Computed values

[DFT-PBE] tetragonal SiO2 (I4_1/amd, #141): structural energy difference relative to the P6222 form = 203.1 meV/atom